Calculated properties

1. MgAuSb in P63mc: MACE-MPA-0 (machine-learned potential) bulk elastic modulus 50 GPa
2. SnAl2Rh2 in P-3m1, lattice parameters set to Rh2In2Sn values: hybrid DFT (HSE06) bulk elastic modulus 78 GPa
3. Pd4FeNb in Cmmm: MACE-MPA-0 (machine-learned potential) bulk elastic modulus 159 GPa
4. Ni2Ir3Fe in Cmmm: SevenNet-0 (machine-learned potential) bulk elastic modulus 304 GPa
5. RhV3Hf2 in R-3m: DFT (r2SCAN) bulk elastic modulus 184 GPa
6. SnHgN2 in I-42d: MACE-MPA-0 (machine-learned potential) bulk elastic modulus 111 GPa
7. GaTlLi2Se4 in Aem2: PET-OMAD-S (machine-learned potential) bulk elastic modulus 32 GPa
8. GaCo2Mg2 in Immm: PET-OMat-S (machine-learned potential) bulk elastic modulus 87 GPa